Computed values

formula  system  method  remark  IP [eV]
W3MoSe8  sheet, on the lattice of W3MoS8  PBEsol  -  5.06
S4SnZr  2D sheet  LDA  -  6.63
Hf3S4Se2  sheet, +0.75% biaxial strain in its plane  WC  doubtful  5.96
As2Se3 (arsenic(III) selenide)  2D sheet, uniaxial ε = +1.2% along the shortest lattice translation  WC  -  5.20
Hf4Se10Sn  2D sheet  PBEsol  -  5.61
ordered Bi2Se0.5Te2.5  2D sheet, uniaxial ΔL/L_0 = +3.6% along the in-plane direction orthogonal to a shortest lattice vector  PBE  -  5.35
ordered CdS0.5Se0.5  2D sheet  PBE  doubtful  4.88
SSeZr  2D sheet, cell parameters taken from SnSSe  r²SCAN  -  6.30
MgO2Pb  2D sheet, -3% in-plane biaxial strain  RPBE  doubtful  3.79
ordered W0.5Mo0.5O3  2D sheet  HSE06  doubtful  9.29
GeP (germanium monophosphide)  2D sheet, -0.5% in-plane biaxial strain  PBE0@PBE  -  6.35
InS  sheet, +6% biaxial strain in its plane  HSE06@PBE  -  6.55
GeSb2Te4 (GST-124)  2D sheet  HSE06@PBE  doubtful  5.13
Sb2S3 (antimony(III) sulfide)  2D sheet, +1% in-plane biaxial strain  HSE06  -  6.61
GeS (germanium(II) sulfide)  2D sheet  LDA  -  4.74
InBiSb4Se6Te3  sheet  PBE  doubtful  5.14